First-principles data

InGaZnO₄ (R3m, no. 160) by DFT-PBE => cell parameter a 3.361 angstrom, unit-cell parameter c 26.15 angstrom
ordered Sn₀.₂₅Ge₀.₇₅ (P6̄m2, no. 187) by DFT-r2SCAN => cell parameter a 4.173 angstrom, unit-cell parameter c 13.69 angstrom